Q: What does RPBE//r²SCAN+rVV10 give for the reaction Co* + TMEDA(g) → Co(TMEDA)* (TMEDA = tetramethylethylenediamine) at the added Co atom (originally bonded to 4 Cl) on (10-14) CoCl2 with one additional CoCl2 unit (1.49 nm^2 surface supercell) (remark: not checked against measurements; its electronic state is in doubt)?
A: The reaction energy of the ligand's uptake is -1.07 eV.

Task: estimate the rev-vdW-DF2//r²SCAN+rVV10 result for the reaction Hf* + Hhfac(g) → Hf(hfac)* + H* (on O) at a top Hf atom (originally bonded to 6 O) on uncovered monoclinic HfO2 (-111) (1.31 nm^2 surface supercell) (remark: not checked against measurements).
Answer: reaction energy of the ligand's uptake -2.62 eV